Simulation summary

ordered In0.5Al0.5P (space group P3m1), +1% biaxial strain in the (0001) plane
functional: PBE
remark: doubtful
ε_s: 12.1

ordered Sc0.5Al0.5N (space group C2/m), -3% uniaxial strain along [001], other dimensions held
functional: PBEsol
ε_s: 34.5

ordered Mg0.5Zn0.5O (space group P3m1)
functional: PBE
ε_s: 7.9

ordered CdS0.5Se0.5 (space group P3m1), -1.2% biaxial strain in the (0001) plane
functional: PBE
remark: doubtful
ε_s: 10.8